{"formula": "Si0.5Ge0.5(100)-(2×1), with one H on each dimer atom, then modified (H replaced by F: 4.9 per nm²)", "case": "recoil ejection of SiF2 from the surface, kick along the outward normal to the group SiF2 as a whole, which has 2 Si-Si bonds to the surface and whose Si lies 3.01 Å below the highest atom, 1.22 nm² cell at 0 K", "xc": "r2SCAN", "remark": "Bader's method divides the host's own bonds unreliably", "Bader charge on the kicked Si atom before the kick [e]": 1.41, "pre-recoil average Bader net charge of the silicon atoms bonded to it [e]": 0.21}